First-principles data

triclinic C6H9NO7S in P-1, no. 2; r2SCAN with spin–orbit coupling; valence-band spin splitting 0.00 meV; valence-band spin-splitting coefficient α 0.00 eV Å; conduction-band spin splitting Δc 0.00 meV; spin-splitting parameter α of the conduction band 0.00 eV Å
tetragonal Li2HfZrPt2Ga2 in P-4m2, no. 115; r2SCAN with spin–orbit coupling; valence-band spin splitting 90 meV; conduction-band spin splitting Δc 10 meV; spin-splitting parameter α of the conduction band 0.12 eV Å
cubic rubidium hexachloroplumbate in Fm-3m, no. 225; r2SCAN with spin–orbit coupling; valence-band spin splitting 0.00 meV; valence-band spin-splitting coefficient α 0.00 eV Å; conduction-band spin splitting Δc 0.00 meV; spin-splitting parameter α of the conduction band 0.00 eV Å
orthorhombic Rb2TiP2 in Ibam, no. 72; r2SCAN with spin–orbit coupling; valence-band spin splitting 0.00 meV; valence-band spin-splitting coefficient α 0.00 eV Å; conduction-band spin splitting Δc 0.00 meV; spin-splitting parameter α of the conduction band 0.00 eV Å
orthorhombic SrTi2O5 in Cmcm, no. 63; r2SCAN with spin–orbit coupling; valence-band spin splitting 0.00 meV; valence-band spin-splitting coefficient α 0.00 eV Å; conduction-band spin splitting Δc 0.00 meV; spin-splitting parameter α of the conduction band 0.00 eV Å
C4H3Br3N2 in P-1; r2SCAN with spin–orbit coupling; valence-band spin splitting 0.00 meV; valence-band spin-splitting coefficient α 0.00 eV Å; conduction-band spin splitting Δc 0.00 meV; spin-splitting parameter α of the conduction band 0.00 eV Å
rhombohedral Ca2SeI2 in R-3m, no. 166; r2SCAN with spin–orbit coupling; valence-band spin splitting 0.00 meV; valence-band spin-splitting coefficient α 0.00 eV Å; conduction-band spin splitting Δc 0.00 meV; spin-splitting parameter α of the conduction band 0.00 eV Å
monoclinic Ag3BrCl2 in Cc, no. 9; r2SCAN with spin–orbit coupling; valence-band spin splitting 14 meV; conduction-band spin splitting Δc 0.00 meV
chalcopyrite copper gallium sulfide; r2SCAN with spin–orbit coupling; valence-band spin splitting 0.00 meV; conduction-band spin splitting Δc 0.00 meV
monoclinic yttrium disulfide in C2/m, no. 12; r2SCAN with spin–orbit coupling; valence-band spin splitting 0.00 meV; valence-band spin-splitting coefficient α 0.00 eV Å; conduction-band spin splitting Δc 0.00 meV; spin-splitting parameter α of the conduction band 0.00 eV Å
hexagonal TlV3O6(SeO3)2 in P63, no. 173; r2SCAN with spin–orbit coupling; valence-band spin splitting 0.00 meV; conduction-band spin splitting Δc 11 meV; spin-splitting parameter α of the conduction band 0.06 eV Å
CaZrGe2O7 in C2; r2SCAN with spin–orbit coupling; valence-band spin splitting 0.00 meV; conduction-band spin splitting Δc 0.00 meV
TlBiMgBr6 in P-31c; r2SCAN with spin–orbit coupling; valence-band spin splitting 0.00 meV; valence-band spin-splitting coefficient α 0.00 eV Å; conduction-band spin splitting Δc 0.00 meV; spin-splitting parameter α of the conduction band 0.00 eV Å
monoclinic SrSn2Br6·5H2O in C2/c, no. 15; r2SCAN with spin–orbit coupling; valence-band spin splitting 0.00 meV; valence-band spin-splitting coefficient α 0.00 eV Å; conduction-band spin splitting Δc 0.00 meV; spin-splitting parameter α of the conduction band 0.00 eV Å
triclinic C11H11BrS3Si in P-1, no. 2; r2SCAN with spin–orbit coupling; valence-band spin splitting 0.00 meV; valence-band spin-splitting coefficient α 0.00 eV Å; conduction-band spin splitting Δc 0.00 meV; spin-splitting parameter α of the conduction band 0.00 eV Å
rhombohedral CaAgSeI in R-3m, no. 166; r2SCAN with spin–orbit coupling; valence-band spin splitting 0.00 meV; valence-band spin-splitting coefficient α 0.00 eV Å; conduction-band spin splitting Δc 0.00 meV; spin-splitting parameter α of the conduction band 0.00 eV Å
cubic cobalt antimony sulfide in P213, no. 198; r2SCAN with spin–orbit coupling; valence-band spin splitting 87 meV; conduction-band spin splitting Δc 5 meV
monoclinic Sb7O5F11 in C2, no. 5; r2SCAN with spin–orbit coupling; valence-band spin splitting 0.00 meV; conduction-band spin splitting Δc 12 meV; spin-splitting parameter α of the conduction band 0.17 eV Å
Na2ZnGe2S6 in Cc; r2SCAN with spin–orbit coupling; valence-band spin splitting 0.00 meV; conduction-band spin splitting Δc 1 meV
tetragonal Tl2SbOF5 in I4mm, no. 107; r2SCAN with spin–orbit coupling; valence-band spin splitting 0.00 meV; conduction-band spin splitting Δc 0.00 meV; spin-splitting parameter α of the conduction band 0.10 eV Å
triclinic C18H4F10N2O in P1, no. 1; r2SCAN with spin–orbit coupling; valence-band spin splitting 0.00 meV; conduction-band spin splitting Δc 0.00 meV
monoclinic CeTi2O6 in C2/c, no. 15; r2SCAN with spin–orbit coupling; valence-band spin splitting 0.00 meV; valence-band spin-splitting coefficient α 0.00 eV Å; conduction-band spin splitting Δc 0.00 meV; spin-splitting parameter α of the conduction band 0.00 eV Å
MgCoIO6 in P312; r2SCAN with spin–orbit coupling; valence-band spin splitting 9 meV; conduction-band spin splitting Δc 14 meV
orthorhombic In12Ga4Ir2O15 in Pnn2, no. 34; r2SCAN with spin–orbit coupling; valence-band spin splitting 6 meV; valence-band spin-splitting coefficient α 0.09 eV Å; conduction-band spin splitting Δc 0.00 meV; spin-splitting parameter α of the conduction band 0.07 eV Å
cubic NaLi3Zn4F12 in Im-3, no. 204; r2SCAN with spin–orbit coupling; valence-band spin splitting 0.00 meV; valence-band spin-splitting coefficient α 0.00 eV Å; conduction-band spin splitting Δc 0.00 meV; spin-splitting parameter α of the conduction band 0.00 eV Å
monoclinic CdTaO3F in P21/m, no. 11; r2SCAN with spin–orbit coupling; valence-band spin splitting 0.00 meV; valence-band spin-splitting coefficient α 0.00 eV Å; conduction-band spin splitting Δc 0.00 meV; spin-splitting parameter α of the conduction band 0.00 eV Å
tetragonal Cs4Cd3F10 in I4/mmm, no. 139; r2SCAN with spin–orbit coupling; valence-band spin splitting 0.00 meV; valence-band spin-splitting coefficient α 0.00 eV Å; conduction-band spin splitting Δc 0.00 meV; spin-splitting parameter α of the conduction band 0.00 eV Å
orthorhombic C5H5Br2N3 in Pbcn, no. 60; r2SCAN with spin–orbit coupling; valence-band spin splitting 0.00 meV; valence-band spin-splitting coefficient α 0.00 eV Å; conduction-band spin splitting Δc 0.00 meV; spin-splitting parameter α of the conduction band 0.00 eV Å
tetragonal Al2TeSe4 in I4/m, no. 87; r2SCAN with spin–orbit coupling; valence-band spin splitting 0.00 meV; valence-band spin-splitting coefficient α 0.00 eV Å; conduction-band spin splitting Δc 0.00 meV; spin-splitting parameter α of the conduction band 0.00 eV Å
triclinic C15H17FN2O2 in P-1, no. 2; r2SCAN with spin–orbit coupling; valence-band spin splitting 0.00 meV; valence-band spin-splitting coefficient α 0.00 eV Å; conduction-band spin splitting Δc 0.00 meV; spin-splitting parameter α of the conduction band 0.00 eV Å
Rb3LaO3 in Imma; r2SCAN with spin–orbit coupling; valence-band spin splitting 0.00 meV; valence-band spin-splitting coefficient α 0.00 eV Å; conduction-band spin splitting Δc 0.00 meV; spin-splitting parameter α of the conduction band 0.00 eV Å
monoclinic C14H17NO2 in P21, no. 4; r2SCAN with spin–orbit coupling; valence-band spin splitting 0.00 meV; conduction-band spin splitting Δc 0.00 meV